r²SCAN+rVV10 gives OsFePb2O6 (space group No. 146) a largest atomic moment of 3.78 μB, a magnetisation of 0.19 T and a lead of parallel spins over the best other order of -137 meV per magnetic atom.
r2SCAN predicts that Au3Gd (space group No. 59) has a largest atomic moment of 7.06 μB, a magnetisation of 0.00 T, a size of the spin polarisation at Fermi level of 0.0 % and a lead of parallel spins over the best other order of -4 meV per magnetic atom.
r2SCAN predicts that WPdSr2O6 (space group No. 225) has a largest atomic moment of 1.25 μB, a magnetisation of 0.00 T and a lead of parallel spins over the best other order of -110.2 meV per magnetic atom.
r2SCAN predicts that Mn5Cu4F18 (space group No. 1) has a largest atomic moment of 4.10 μB, a magnetisation of 0.75 T and a lead of parallel spins over the best other order of -42 meV per magnetic atom.
r²SCAN+U+rVV10 gives Ti3ScO6 (space group No. 199) a largest atomic moment of 0.73 μB, a magnetisation of 0.31 T and a lead of parallel spins over the best other order of 7 meV per magnetic atom.
r²SCAN+U predicts that VCs2Cl5 (space group No. 123) has a largest atomic moment of 1.76 μB, a magnetisation of 0.00 T and a lead of parallel spins over the best other order of -8 meV per magnetic atom.
PBE gives Li3CuO4 (space group No. 63) a largest atomic moment of 0.10 μB, a magnetisation of 0.06 T, a size of the spin polarisation at Fermi level of 41 % and a lead of parallel spins over the best other order of 7 meV per magnetic atom.
r²SCAN+rVV10 predicts that Mg4CuO5 (space group No. 12) has a largest atomic moment of 0.60 μB, a magnetisation of 0.00 T and a lead of parallel spins over the best other order of -102 meV per magnetic atom.
r²SCAN+U predicts that Cs4Mn3Br12 (space group Cmmm) has a largest atomic moment of 4.32 μB, a magnetisation of 0.00 T and a lead of parallel spins over the best other order of -3 meV per magnetic atom.
r2SCAN gives NiLi2P (space group No. 194) (remark: the magnetic order is undecided) a largest atomic moment of 0.18 μB, a magnetisation of 0.05 T, a size of the spin polarisation at Fermi level of 30 % and a lead of parallel spins over the best other order of 1 meV per magnetic atom.
r²SCAN+U predicts that V2F5 (space group No. 15) has a largest atomic moment of 2.19 μB, a magnetisation of 0.66 T and a lead of parallel spins over the best other order of 3.1 meV per magnetic atom.
r2SCAN gives CrBa2SbO6 (space group No. 160) a largest atomic moment of 2.32 μB, a magnetisation of 0.00 T and a lead of parallel spins over the best other order of -117 meV per magnetic atom.
r²SCAN+U predicts that V2CoO5F2 (space group No. 30) has a largest atomic moment of 2.60 μB, a magnetisation of 0.00 T and a lead of parallel spins over the best other order of -14 meV per magnetic atom.
r2SCAN predicts that PdNi3Cs4O8 (space group No. 38) has a largest atomic moment of 0.70 μB.
PBE gives α-KO2 (space group I4/mmm) a largest atomic moment of 0.32 μB, a magnetisation of 0.22 T, a size of the spin polarisation at Fermi level of 100 % and a lead of parallel spins over the best other order of 34 meV per magnetic atom.
PBE predicts that VCrKF6 (space group No. 216) has a largest atomic moment of 2.23 μB, a magnetisation of 0.00 T and a lead of parallel spins over the best other order of -89.4 meV per magnetic atom.